CoMgGe in P4/nmm
functional: r²SCAN + spin-orbit coupling
mL(Co) with spins along the c direction: 0.031 Bohr magnetons
Co orbital moment for magnetization along the a axis: 0.028 Bohr magnetons

Co3Mg2 in C2/m
functional: DFT-r2SCAN
electron population outside the atomic regions per formula unit: 0.04

HfHgTl2Cl6 in R3
functional: r²SCAN+rVV10
Hf NQCC (absolute value): 95.2 MHz
max. NQR freq. (Hf): 20.4 MHz

Zr2CoNi in P21/m
functional: r²SCAN + spin-orbit coupling
μ_orb of Co (spins ∥ [1 0 0.73]): 0.041 Bohr magnetons
μ_orb of Ni (spins ∥ [1 0 0.73]): 0.004 Bohr magnetons
Co orbital magnetic moment (spin quantization axis along [1 0 −1]): 0.037 Bohr magnetons
Ni orbital magnetic moment (spin quantization axis along [1 0 −1]): 0.001 Bohr magnetons

Ca2PdAuAs2 in P-6m2, 197Au Mössbauer spectrum
functional: DFT-r2SCAN
electric quadrupole splitting at the gold nucleus: 3.85 mm/s
principal component of the electric field gradient at the gold site: 36.3 ×10²¹ V/m²
η of the EFG at Au: 0.00

Sn3AuCa3Ge2 in P-62m, recoil-free γ-ray resonance absorption by gold-197
functional: DFT-r2SCAN
electric quadrupole splitting at the gold nucleus: -0.64 mm/s
principal component of the electric field gradient at the gold site: -6.02 ×10²¹ V/m²
η of the EFG at Au: 0.00

AgCs2F6 in I4/mmm
functional: DFT-HSE06
magnitude of the largest Ag magnetic moment within atomic spheres: 0.37 Bohr magnetons
magnitude of the largest F magnetic moment within atomic spheres: 0.24 Bohr magnetons

NiAl(110)–NaCl(001) (rock salt type) interface
functional: r²SCAN+rVV10
equilibrium interface separation deq: 3.42 angstrom

ordered Sc0.25Al0.75N in Cm, substitutional Mg impurity at the Sc site, growth conditions most conducive to defect formation
functional: r²SCAN with HSE06 band edges
formation energy at the VBM for charge state 0: 1.02 eV

IrPtMg2O8 in Cmmm
functional: DFT-r2SCAN
Ir NQCC (absolute value): 391 MHz
max. NQR freq. (Ir): 196 MHz

Cu2YCeO2S2 in P4mm
functional: DFT-HSE06
computed smallest valence-to-conduction band separation at the same k-point: 2.52 eV

ordered Mg0.25Zn0.75O in Pmn21, Zn interstitial, growth conditions most conducive to defect formation
functional: r²SCAN with HSE06 band edges
remark: further charges may be stable
formation energy with the Fermi level at midgap: 0.96 eV